| Compound | Symmetry | Functional | Remark | Result |
|---|---|---|---|---|
| Ag2 Al2 Se1 Te3 | C2 | HSEsol | - | high-frequency dielectric constant ε∞ 7.02; min. optical phonon freq. (Γ point) 34 cm⁻¹; highest Γ-point phonon frequency including LO–TO splitting 360 cm⁻¹ |
| Be2 Er2 Ge1 O7 | P-42_1m | DFT-HSE06 | 4f levels left out | computed bandgap 6.3 eV |